Computed values

* In-Ga-Zn oxide (amorphous, 4:2:3 metal atomic ratio), Ga atom (neighbours O at 1.82, 1.89, 1.94 and 2.19 Å; H at 1.68 Å; nearest metal Zn at 3.03 Å; 1.68 Å from the defect) at an O vacancy holding one H (charge -1; as H on metal; the missing O was bonded to 2 In and 1 Ga; nearest metals Ga at 1.7 Å, In at 2.1 Å, Zn at 2.7 Å, In at 3.4 Å and Zn at 3.5 Å): DFT-r2SCAN (remark: such values missed their lab check; a learned potential made the glass; it may ionize in a larger cell; metals trap two of the electrons, and in HSE06 such forms are almost never as stable as charge +1; includes a lasting rearrangement of the glass) ⁷¹Ga quadrupole coupling constant (C_Q) -15.9 MHz, ηQ 0.58
* the aqueous equilibrium [Si(C2H3O2)(OH)4]⁻ ⇌ [SiO2(C2H3O2)(OH)]²⁻ + H2O + H⁺, ligand, in any protonation state: acetate: LC-ωPBE-D3(BJ)/SMD//B3LYP-D4 with no outer waters and a literature proton hydration energy (remark: the same calculation in ωB97M-V/SMD missed its lab check; the method's mean absolute error on like measurements is 4.1 log units) −log Ka at 25 °C 25.5
* F adatom layer on CoSi2(110) terminated by both Co and Si atoms, supercell area of 1.21 nm²: optB88-vdW//rev-vdW-DF2 (remark: not checked against measurements; the surface itself rearranges; lies above a mixture of thinner and denser layers in rev-vdW-DF2) E_f per adsorbate at 7.4 nm⁻² (average, referenced to F2(g)) -3.81 eV
* melt-quenched amorphous InGaZnO4 (quench rate 270 K/ps), Ga atom (neighbours O at 1.83, 1.83 and 1.84 Å; H at 1.64 Å; nearest metal Zn at 2.93 Å; 1.64 Å from the defect) at an O vacancy holding one H (charge +1; as H on metal; the missing O was bonded to 1 Ga and 3 Zn; nearest metals Ga at 1.8 Å, Zn at 2.1 Å, Zn at 2.3 Å, Zn at 2.8 Å and Zn at 2.9 Å): r²SCAN ΔSCF (remark: not checked against measurements; a learned potential made the glass; without the cell's charged background, about 0.2 eV higher per unit of positive charge) Ga 2p XPS binding energy shift vs. the mean over Ga atoms in the defect-free film -0.15 eV
* monoclinic HfO2 (space group P21/c, #14), W interstitial defect (W_i), atoms exchanged with reservoirs of the pure elements: DFT-HSE06 (remark: a lower state may be missing; a hybrid suits this metal reservoir poorly; not checked against measurements) midgap formation energy 5.03 eV, thermodynamically stable charge state at EF = E_VBM + Eg/2 3 e, defect formation energy of the +5 charge state for EF at the valence band edge -7.67 eV, defect formation energy of the +4 charge state for EF at the valence band edge -5.80 eV, defect formation energy of the +3 charge state for EF at the valence band edge -3.50 eV, defect formation energy of the +2 charge state for EF at the valence band edge -0.36 eV
* gaseous nPrSH, name: 1-propanethiol: B2GP-PLYP-D3(BJ)//ωB97X-D3(BJ) IE_v 9.12 eV, adiabatic IP 9.02 eV
* hexagonal GaN, Ti interstitial defect (Ti_i), charge +3, spin 1/2, about Cs symmetry, nucleus: Ga with 4 N at 1.91 to 2.01 Å, 2.81 Å from the atom with the most spin: PBEsol on HSE06 geometries (remark: the isotropic part lacks core polarization) ⁶⁹Ga isotropic hyperfine coupling 48.6 MHz, anisotropic part (A∥ − a_iso)/2 of the ⁶⁹Ga hyperfine interaction 1.31 MHz
* In-Ga-Zn oxide (amorphous, 10:1:1 metal atomic ratio), O atom (bonded to 3 In and 1 Ga; to 3 In without the defect; 2.63 Å from the defect) at interstitial H (charge -1; as H on metal; nearest metals In at 1.8 Å, In at 2.1 Å, In at 2.8 Å, In at 2.8 Å and In at 2.8 Å): LAK on r²SCAN geometries (remark: such values missed their lab check; a learned potential made the glass; usually not the lowest form at this charge) ¹⁷O QCC (C_Q) -1.72 MHz